DFT results

formula	symmetry	system	functional	remark	vacancy trapping energy of interstitial phosphorus neglecting zero-point energy (positive when trapping is favorable) [eV]	energy released when the vacancy captures an interstitial P atom (positive if exothermic, with r²SCAN zero-point correction) [eV]
TiC	Fm-3m	P trapped at a vacancy of C, P next to 6 Ti	PBEsol on rescaled r²SCAN geometries	not checked against measurements; the lowest interstitial has a host atom off its site, which may take a high barrier to reach; in the undisturbed crystal it would dissolve less, bind to vacancies more strongly and perhaps move faster	3.54	3.54